Simulation summary

With ωB97M-V//ωB97X-D3(BJ), we obtain for the gas-phase dissociative electron attachment e⁻ + SiHMe(OEt)2 → SiH(OEt)2 + CH3⁻ (remark: not checked against measurements) an Eth (thermochemical, 0 K) of 4.07 eV.
Calculations on the reactant complex of the gas-phase ligand exchange RhCl(PF3)2 + BH3 → RhH(PF3)2 + BH2Cl (singlet) with ωB97X-D3(BJ) yield a Rh–Cl distance (bond broken in the reaction) of 2.31 Å, a bond order (Mayer) of the Rh–Cl bond broken on going from reactants to products of 0.81, a B–H distance (bond broken in the reaction) of 1.34 Å, a bond order (Mayer) of the B–H bond broken on going from reactants to products of 0.60, a separation of the rhodium and hydrogen atoms between which the reaction forms a bond of 1.76 Å and a Rh-H Mayer bond order (bond formed by the reaction) of 0.37.
With transition-state theory on rev-vdW-DF2//r2SCAN+rVV10 (no better than guessing on published processes), we obtain for the initial uptake of isopropoxodimethylaluminium with no inhibitor on bare Cu(111) against SiOCH (modelled by methylated amorphous SiO2 with 2.8 Si-CH3 and 1.4 OH per nm²) (10 Pa precursor partial pressure) (remark: this method missed its lab check on sticking probabilities; first steps on ideal surfaces, not a film's selectivity; one patch of a glass that a learned potential made; the limits are for a further step that takes 1 s or no time; the slab may have a lower form; this approach missed its lab check on selectivity; uptake on Cu(111) may be too high; uptake on SiOCH may be too high) a lower estimate of log10 of the relative uptake rate, Cu(111) vs. SiOCH, at T = 250 °C of -1.3, a lower estimate of log10 of the relative uptake rate, Cu(111) vs. SiOCH, at T = 350 °C of -1.9, an upper estimate of log10 of the uptake rate on Cu(111) relative to SiOCH at 250 °C of -0.1 and an upper estimate of log10 of the uptake rate on Cu(111) relative to SiOCH at 350 °C of -0.4.
Calculations on the reaction N-H* + HfCl4 → N-HfCl3* + HCl on (0001) surface of β-Si3N4 bearing 6.0 Si-H bonds and 6.0 NH groups per square nanometer (1.50 nm² supercell) with HSE06-D3(BJ)//r2SCAN+rVV10 (remark: r2SCAN+rVV10 missed its lab check on barriers; a lower path may exist) yield an activation energy Ea referenced to the adsorbed state of 2.12 eV and a ΔETS (vs. separated reactants) of 1.23 eV.
Calculations on a Zr atom (bonded to 4 N, and to O of the surface) of intact adsorbed Zr(NMe2)4 on a-InGaZnO4 with OH coverage of 6.9 nm⁻² (coverage = 0.86/nm2) with HSE06 ΔSCF on r2SCAN+rVV10 geometries (remark: not checked against measurements; one small patch, and a learned potential made the glass; the surface is metastable, as it has a lower form; at best metastable, as a reacted form is lower; less sure for a transition metal in a compound) yield a core-level Zr 3d5/2 binding-energy shift (relative to Zr bonded to 4 N in gaseous Zr(NMe2)4) of 0.27 eV.
With r2SCAN+rVV10, we obtain for the reaction HfCp(NMe2)3 → C11H22HfN3* + H* (by C-H scission; HfCp(NMe2)3 = (cyclopentadienyl)tris(dimethylamido)hafnium) at a full inhibitor layer of hexanethiol (bound by HexSH → C6H13S* + ½ H2; 6.1 per nm²), less one molecule per cell, on bare Cu(111) (1.48 nm² cell) (remark: not checked against measurements; a lower path may exist; a surface atom is drawn up, over an unknown barrier; from a constrained structure, not a true saddle) a ΔETS (vs. separated reactants) of 3.80 eV, an activation energy Ea referenced to the adsorbed state of 4.40 eV and a change in transition-state energy on inhibition, inhibited minus uninhibited, most favourable site on each surface of 4.44 eV.
With RPBE//rev-vdW-DF2, we obtain for the dissociation of adsorbed HCOOH to adsorbed HCO and OH on the Ru(0001) surface with CO preadsorbed at a coverage of 9.8 nm⁻² (surface cell area 1.02 nm²) (remark: not checked against measurements) an energy of reaction with all species adsorbed separately of 0.55 eV.
Calculations on layered hexagonal (held flat) AlN with Sc on 41.7% of the cation sites (clamped to the wurtzite phase's (0001) plane at +3% biaxial strain, one quasi-random Al28Sc20N48 cell) with HSE06 on r2SCAN+rVV10 geometries (remark: not checked against measurements) yield a film energy relative to the wurtzite-type film of 30.0 meV per formula unit.